First-principles data

crystal; space group; case; theory; lowest zone-centre optic mode frequency (negative when imaginary) [1/cm]
AlB4N4P; R3m; +1.2% shear strain between [11-20] and [1-100]; r2SCAN; 170.3
Ge3C; Imm2; -; PBEsol; 24.85